monoclinic Al2AuPd6 (C2/m) by r2SCAN -> ε″ (interband, 0.5 eV) 66, ε″ (interband, 0.75 eV) 37, ε″ (interband, 1 eV) 31, ε″ (interband, 1.25 eV) 25, ε″ (interband, 1.5 eV) 24, ε″ (interband, 2 eV) 18
tetragonal Rh3MgLa2Si4 (P-4m2) by r2SCAN -> ε″ (interband, 0.5 eV) 73, ε″ (interband, 0.75 eV) 48, ε″ (interband, 1 eV) 31, ε″ (interband, 1.25 eV) 27, ε″ (interband, 1.5 eV) 16, ε″ (interband, 2 eV) 13
CaTiVIr2 (I-4m2) by r2SCAN -> ε″ (interband, 0.5 eV) 64, ε″ (interband, 0.75 eV) 43, ε″ (interband, 1 eV) 21, ε″ (interband, 1.25 eV) 18, ε″ (interband, 1.5 eV) 18, ε″ (interband, 2 eV) 16
tetragonal ZnRh3Mg4 (I4/mmm) by r2SCAN -> ε″ (interband, 0.5 eV) 58, ε″ (interband, 0.75 eV) 53, ε″ (interband, 1 eV) 45, ε″ (interband, 1.25 eV) 32, ε″ (interband, 1.5 eV) 26, ε″ (interband, 2 eV) 14
hexagonal Pt5Ca (P6/mmm) by r2SCAN -> ε″ (interband, 0.5 eV) 127, ε″ (interband, 0.75 eV) 57, ε″ (interband, 1 eV) 59, ε″ (interband, 1.25 eV) 38, ε″ (interband, 1.5 eV) 28, ε″ (interband, 2 eV) 20
LiY2AlO (P4/mmm) by r2SCAN -> ε″ (interband, 0.5 eV) 24, ε″ (interband, 0.75 eV) 28, ε″ (interband, 1 eV) 17, ε″ (interband, 1.25 eV) 17, ε″ (interband, 1.5 eV) 18, ε″ (interband, 2 eV) 14
V5Cr4Ru (P4/mmm) by r2SCAN -> ε″ (interband, 0.5 eV) 45, ε″ (interband, 0.75 eV) 24, ε″ (interband, 1 eV) 20, ε″ (interband, 1.25 eV) 20, ε″ (interband, 1.5 eV) 23, ε″ (interband, 2 eV) 32
tetragonal AlZn3Mg4Sr2 (P-4m2) by r2SCAN -> ε″ (interband, 3 eV) 9.7, ε″ (interband, 5 eV) 2.6
Bf-TiB by r2SCAN -> ε″ (interband, 0.5 eV) 10, ε″ (interband, 0.75 eV) 12, ε″ (interband, 1 eV) 15, ε″ (interband, 1.25 eV) 15, ε″ (interband, 1.5 eV) 18, ε″ (interband, 2 eV) 15
rhombohedral Zr2MgC (R-3m) by r2SCAN -> ε″ (interband, 0.5 eV) 20, ε″ (interband, 0.75 eV) 33, ε″ (interband, 1 eV) 44, ε″ (interband, 1.25 eV) 23, ε″ (interband, 1.5 eV) 21, ε″ (interband, 2 eV) 19
cubic Pa3CeK4O12 (Im-3m) by r2SCAN -> ε″ (interband, 0.5 eV) 0.34, ε″ (interband, 0.75 eV) 0.08, ε″ (interband, 1 eV) 0.08, ε″ (interband, 1.25 eV) 0.11, ε″ (interband, 1.5 eV) 0.40, ε″ (interband, 2 eV) 0.20
BaPd3P2 (C2/m) by r2SCAN -> ε″ (interband, 3 eV) 7.9, ε″ (interband, 5 eV) 6.1
Y6PdSi2 (P-62m) by r2SCAN -> ε″ (interband, 3 eV) 11, ε″ (interband, 5 eV) 7.1
monoclinic In3Ba2Ge2 (C2/m) by r2SCAN -> ε″ (interband, 3 eV) 12, ε″ (interband, 5 eV) 4.7
hexagonal Rh3Sb (P63/mmc) by r2SCAN -> ε″ (interband, 3 eV) 18, ε″ (interband, 5 eV) 7.4
orthorhombic In2Au2CuMgY3 (Amm2) by r2SCAN -> ε″ (interband, 0.5 eV) 35, ε″ (interband, 0.75 eV) 30, ε″ (interband, 1 eV) 37, ε″ (interband, 1.25 eV) 34, ε″ (interband, 1.5 eV) 26, ε″ (interband, 2 eV) 17
AcAuGa6 (P4/mmm) by r2SCAN -> ε″ (interband, 3 eV) 22, ε″ (interband, 5 eV) 5.1
tetragonal CuBaAsF (P4/nmm) by r2SCAN -> ε″ (interband, 3 eV) 3.4, ε″ (interband, 5 eV) 7.8
monoclinic Au6PtHf2 (C2/m) by r2SCAN -> ε″ (interband, 0.5 eV) 51, ε″ (interband, 0.75 eV) 31, ε″ (interband, 1 eV) 29, ε″ (interband, 1.25 eV) 27, ε″ (interband, 1.5 eV) 22, ε″ (interband, 2 eV) 21
hexagonal Ag3Mg13 (P-6m2) by r2SCAN -> ε″ (interband, 3 eV) 3.5, ε″ (interband, 5 eV) 0.80
tetragonal AuNbHf (P4/nmm) by r2SCAN -> ε″ (interband, 0.5 eV) 36, ε″ (interband, 0.75 eV) 30, ε″ (interband, 1 eV) 23, ε″ (interband, 1.25 eV) 22, ε″ (interband, 1.5 eV) 20, ε″ (interband, 2 eV) 18
monoclinic CaAsI (P21/m) by r2SCAN+rVV10 -> ε″ (interband, 0.5 eV) 8.8, ε″ (interband, 0.75 eV) 7.8, ε″ (interband, 1 eV) 8.2, ε″ (interband, 1.25 eV) 7.6, ε″ (interband, 1.5 eV) 6.7, ε″ (interband, 2 eV) 5.8
tetragonal AlVFe2 (P4/mmm) by r2SCAN -> ε″ (interband, 3 eV) 32, ε″ (interband, 5 eV) 9.7
tetragonal ordered SrAg2In0.5Ga1.5 (P-4m2) by r2SCAN -> ε″ (interband, 3 eV) 4.1, ε″ (interband, 5 eV) 4.3
Ba2AgAl3Ge4 (P-4m2) by r2SCAN -> ε″ (interband, 0.5 eV) 41, ε″ (interband, 0.75 eV) 26, ε″ (interband, 1 eV) 13, ε″ (interband, 1.25 eV) 9.8, ε″ (interband, 1.5 eV) 15, ε″ (interband, 2 eV) 22
tetragonal GaNi4La2As3 (P-4m2) by r2SCAN -> ε″ (interband, 3 eV) 10, ε″ (interband, 5 eV) 8.6
tetragonal Pd4CaGe2 (P42/mnm) by r2SCAN -> ε″ (interband, 3 eV) 8.2, ε″ (interband, 5 eV) 5.2
cubic ZnCuPtTi (F-43m) by r2SCAN -> ε″ (interband, 0.5 eV) 30, ε″ (interband, 0.75 eV) 9.6, ε″ (interband, 1 eV) 24, ε″ (interband, 1.25 eV) 37, ε″ (interband, 1.5 eV) 24, ε″ (interband, 2 eV) 18
tetragonal AgRuBa2N (P4/mmm) by r2SCAN+rVV10 -> ε″ (interband, 3 eV) 6.6, ε″ (interband, 5 eV) 3.3
CaZn3Ga2 (Immm) by r2SCAN -> ε″ (interband, 3 eV) 15, ε″ (interband, 5 eV) 4.8
tetragonal AlHfY2N (P4/mmm) by r2SCAN -> ε″ (interband, 3 eV) 12, ε″ (interband, 5 eV) 6.6
monoclinic Ti8C4N3 (C2/m) by r2SCAN -> ε″ (interband, 0.5 eV) 51, ε″ (interband, 0.75 eV) 38, ε″ (interband, 1 eV) 30, ε″ (interband, 1.25 eV) 21, ε″ (interband, 1.5 eV) 21, ε″ (interband, 2 eV) 16